Simulation summary

formula, symmetry, method, result, measured
MgAuGa, F-43m, r2SCAN meta-GGA, density 8.13 g/cm³; energy above competing phases 21 meV/atom; cohesive energy 3.08 eV/atom; states at Fermi level 0.37 per eV per atom, -
cubic TlPF6, "Fm-3m, #225", r2SCAN meta-GGA, net moment 0.00 μB/atom, -
triclinic LiB3O5, "P1, #1", HSE06 hybrid DFT, net moment 0.00 μB/atom, -
monoclinic Mg2BN2Cl, "C2/c, #15", r2SCAN meta-GGA, density 2.28 g/cm³; energy above competing phases 2 meV/atom; cohesive energy 4.80 eV/atom, "Mg2BN2Cl (orthorhombic): density 2.385 g/cm³ (powder, X-ray density)"